Within PET-MAD-S 1.6 (machine-learned potential), CuAg3Sb4S8 in Pm is found to have a shear sound speed (polycrystalline) of 1.578 km/s and a Debye temperature from elastic constants of 185.1 K.

An atomically thin sheet of Pt3TeSe5 in R3 (2 layers) was studied in mBEEF (remark: doubtful), where its CBM depth below vacuum equals 4.91 eV.

Within hybrid DFT (HSE06), the (1 0 0) surface of V8N in P42/mnm (12.9 Å film) (remark: doubtful: it includes the strain energy of another functional's geometry) is found to have a surface energy σ of 3.04 J/m².

Within PET-OMat-S (machine-learned potential), Rh2Co12NiPt in I4/mmm is found to have an isotropic shear modulus μ (Hill approximation) of 88.04 GPa, an isotropic Young's modulus in the Voigt–Reuss–Hill (VRH) scheme of 221.3 GPa, a Γ-point frequency of the computational cell's topmost phonon branch of 255.1 cm-1, an enthalpy of mixing ΔH_mix from the P4/mmm end members RhCo6Pt and RhCo6Ni of 2.145 meV per atom, a Hill-averaged Poisson ratio of 0.257 and a longitudinal sound velocity vl (polycrystalline) of 5.101 km/s.

Germanium replacing gallium (Ge_{Ga}) in Ga3VO7 in R3m (1 in 9) was studied in DFT (PBEsol) (remark: doubtful: two programs disagree under PBEsol), where its maximum local spin moment equals 0.745 μB.

Within optB88-vdW, the (11-20) surface of CoPdSi4 in R-3m (5.8 Å film) (remark: doubtful: it includes the strain energy of another functional's geometry) is found to have a surface energy σ of 1.46 J/m².

Within SCAN+rVV10, a neutral S vacancy (next to 1 Nb and 2 Ta) in Ta2NbMoS8 in Pmm2 (24-atom cell) is found to have a N(E) within ~0.4 eV of EF of 0.383 states/eV per atom.

A neutral missing aluminum atom (v_{Al}) (site 1 of 3) in MoRu4Al3 in P4/mmm (32-atom cell) was studied in DFT (r2SCAN), where its N(E) within ~0.4 eV of EF equals 0.530 states/eV per atom.

An atomically thin sheet of Hf3SnS8 in P2/m (1 layer) was studied in r2SCAN+rVV10, where its harmonic mean of the directional hole effective masses equals 0.374 m_0.

The (0 0 1) surface of La3Ga2Ge4 in C2/m (8.5 Å film) was studied in DFT (r2SCAN), where its surface energy σ equals 0.63 J/m².

Within MS0, Y substituting for Sn in ilmenite-type ZnSnO3 in R-3 (1 in 8) is found to have a net spin magnetization integrated over the cell of 1 μB and a maximum local spin moment of 0.096 μB.

Fe2Zr3Si4 in C2/m was studied in DFT (PBEsol), where its E_f equals -0.86 eV atom⁻¹.

Within BEEF-vdW, iron replacing vanadium (Fe_{V}) in Ta2NbVN4 in P-6m2 (1 in 4) is found to have an energy of substitution of 2.77 eV.

Within hybrid DFT (HSE06), magnesium replacing niobium (Mg_{Nb}) (site 2 of 2) in monoclinic niobium ditelluride in C2/m (1 in 9) (remark: doubtful: it includes the strain energy of another functional's geometry) is found to have an energy of substitution of 1.32 eV.

Within hybrid DFT (HSE06), the (10-10) surface of CdZn2Se3 in P31m (6.1 Å film) is found to have a calculated energy band gap of 2.86 eV.

Within DFT (PBEsol), the (1 1 0) surface of Pb3SnS2Se2 in P4/mmm (6.0 Å film) is found to have a valence band maximum below the vacuum level of 4.33 eV.